{"compound": "the gas-phase reaction Ni(acac)2 → Ni(acac)(CH3) + CH3C(O)CHCO", "system": "acac: acetylacetonate", "method": "r2SCAN-D4//PBE0-D3(BJ)", "remark": "the same calculation in ωB97M-V missed its lab check on main-group barriers; the saddle lies below the separated products; the program warned about an electronic state; a ground state's spin is unsure; a bond opens before this saddle, over an unknown barrier; the products need a change of spin", "enthalpy barrier at 298 K for one step [kJ/mol]": 168.0}
{"compound": "SiF(CH3)3(ads) → SiF(CH3)2(ads) + CH3(ads) on Ir(111)", "method": "harmonic transition-state theory on RPBE//rev-vdW-DF2", "remark": "the reactant is unbound in this method, so this means little", "log10(k_1/s⁻¹), forward step, T = 200 °C": -4.0, "log10(k_1/s⁻¹), forward step, T = 300 °C": -1.4, "log10(k_1/s⁻¹), forward step, T = 400 °C": 0.4}
{"compound": "amorphous Ta2O5 surface with an OH density of 4.7 nm⁻²", "system": "reaction [C2H5O]* + MoCl5 → Cl* + [C2H5O]MoCl4 at a full inhibitor layer of ethanol (bound by EtOH + OH* → C2H5O* + H2O; 4.7 per nm²), 1.27 nm² cell, gas at 10 Pa", "method": "transition-state theory on optB88-vdW//r2SCAN+rVV10", "remark": "not checked against measurements; a higher saddle may lie on the way; from a constrained structure, not a true saddle; one patch of a glass that a learned potential made; the products lie above the transition state; the slab has a lower form; the top may be a constrained point on the way into the layer; with estimated vibrations", "Arrhenius activation energy referenced to the adsorbed state at 400 °C [eV]": 0.22, "log10 of the forward rate constant from the adsorbed state (s⁻¹) at 400 °C": 10.5, "log10 γ (γ = reaction probability per collision) at 400 °C": -1.9}
{"compound": "gaseous RhMe(CO)2", "system": "name: dicarbonyl(methyl)rhodium", "method": "ωB97M-V without VV10//ωB97X-D3(BJ)", "remark": "not checked against measurements", "mean static electronic polarizability volume α′ [Å^3]": 11.9}